DFT results

DFT (r2SCAN) predicts that dititanium carbide (P-3m1) has a magnetic moment per atom of 0.0 μB/atom.

DFT (r2SCAN) gives Y2CoTi2N5 (R-3m) (remark: the magnetic order is undecided) a magnetic moment per atom of 0.2 μB/atom.